Computed values

compound & space group & method & C11 [GPa] & C12 [GPa] & C13 [GPa] & C33 [GPa] & C44 [GPa] \\
\hline
AgF2HLi2 & P-3m1 & SevenNet-l3i5 (machine-learned potential) & 69.73 & 63.83 & 38.60 & 147.7 & 2.53 \\